α-VIr / DFT (PBEsol) / net magnetic moment μ 0.0 μB per atom
V2SnC MAX phase, wavelength: 555, thickness: 200 / PBEsol, from the optical spectrum / ωp,intra 4.71 eV
RhZn6 (C2/c, No. 15), (113) surface / r²SCAN+rVV10 / specific surface energy 1.3 J m-2
Ti2CO (I41/amd), (101) surface / r2SCAN meta-GGA / specific surface energy 1.8 J m-2
Cu3SiO5 (C2/m, No. 12), temperature: 300 / r²SCAN+U (remark: without scattering by spins) / maximum directional κL at room temperature from the r2SCAN+U phonon Boltzmann transport equation 6.99 W/(m·K) / κl,avg (300 K, isotopically pure, BTE, r²SCAN+U) 4.36 W/(m·K) / κL along a at room temperature (BTE, r2SCAN+U) 4.35 W/(m·K) / b-axis κL at room temperature from the phonon BTE with r2SCAN+U 3.44 W/(m·K) / c-axis lattice thermal conductivity at room temperature from the Boltzmann transport equation with r2SCAN+U 6.74 W/(m·K)
ZnGa2GeN4 (I-42m, No. 121) / HSE06 hybrid DFT / formation energy per atom -0.4 eV per atom
BiInTe (Pnma, No. 62), (001) surface / r²SCAN+rVV10 / specific surface energy 0.4 J m-2
NdCd6 (P4/mmm), (111) surface / r2SCAN meta-GGA / workfunction 3.7 eV
SrYScTe4 (Pnma, No. 62) / r²SCAN+rVV10 / volume per atom 32 A^3/atom
GaSnO3 (P-31m, No. 162) / evGW0 from r²SCAN / minimum direct band gap (evGW0) 3.67 eV
ordered Rb1.5Na0.5Te (Ibam, No. 72) / HSE06 hybrid DFT / calculated E_gap 2.5 eV
Sr3FeTiO7 (Aea2, No. 41), temperature: 300 / r²SCAN+U / r2SCAN+U BTE 4ph share of heat-carrying phonon scattering at room temperature 8.2 % / Λ50 (r2SCAN+U phonon BTE, 300 K) 30.5 nm
Ti3Sn2O10 (Cmm2, No. 35) / MPB, on r²SCAN with the gap of HSE06 / short-wavelength limit of anomalous group-velocity dispersion in a waveguide 640 nm
Cu2GaBS4 (I-4, No. 82) / derived from AMSET without the carriers' screening of phonons (r²SCAN's bands fitted to HSE06's, with spin-orbit coupling), and from the phonons' Boltzmann equation (r²SCAN+rVV10) / dimensionless figure of merit at 600 K, optimised over electron concentration, with the phonon thermal conductivity scaled from 300 K 0.29
KNd(CO3)2 (Pmn21, No. 31) / PBE0 / formation energy per atom -2.2 eV per atom
Ni7Ge4 (Imm2, No. 44) / r2SCAN meta-GGA / calculated E_gap 0.0 eV
SrCa2P2 (P-3m1, No. 164) / r2SCAN meta-GGA / volumetric mass density 2.67 g/cm^3 / energy above the convex hull of competing phases -42 meV per atom / cohesive energy of the solid 3.91 eV per atom
Zn3BeSe4 (P-43m) / HSE06 hybrid DFT / calculated E_gap 2.9 eV
LaZnPO (P4/nmm, No. 129), temperature: 300, mass of: P, mass: 74.9 / Boltzmann equation in r²SCAN, with P's mass set to 74.9 / off-diagonal share of the phonon thermal conductivity at room temperature from r2SCAN Boltzmann transport with one atomic species assigned a different mass 1.88 % / 4-phonon to total scattering rate ratio τ_4ph⁻¹/τ_tot⁻¹ for heat-carrying modes with one element's mass rescaled (phonon BTE, r2SCAN, 300 K) 7.1 % / mean free path Λ50 at which the normalized cumulative κ_lat reaches 0.5 (r²SCAN BTE, one element's mass modified, T = 300 K) 18.6 nm / r2SCAN phonon thermal conductivity in the a direction at room temperature from Boltzmann transport theory with one element's mass artificially altered 8.88 W/(m·K) / b-direction κph at room temperature from the Peierls–Boltzmann equation at the r²SCAN level, with one element assigned a different atomic mass 8.88 W/(m·K) / lattice thermal conductivity along the c axis at room temperature (BTE, r2SCAN, one element's mass modified) 3.61 W/(m·K)
Co5Ga (C2/m, No. 12) / DFT (PBEsol) / mean spin polarisation of the phonon-limited current 90 % / max. current spin polarization P_max over all directions (e–ph scattering only) 95 % / abs(mean current spin polarization), e–ph scattering only 90 % / smallest principal value of the phonon-limited resistivity tensor at room temperature 5.31 uOhm cm
Ca6SnO8 (Fm-3m, No. 225) / r²SCAN+rVV10 / volumetric mass density 3.79 g/cm^3 / energy above the convex hull of competing phases 23 meV per atom / cohesive energy of the solid 5.66 eV per atom
Hg2CdTe3 (Imm2, No. 44) / HSE06+D3 / volume per atom 33 A^3/atom
Zr6C3O2 (C2/m, No. 12) / phonons alone in r²SCAN, at 300 K / electronic mean free path ℓ at room temperature calculated with r²SCAN 7.4 nm
Ca2Sn3O8 (C2/m, No. 12) / r2SCAN meta-GGA (remark: without LO-TO splitting) / highest Γ-point phonon frequency 629 cm⁻¹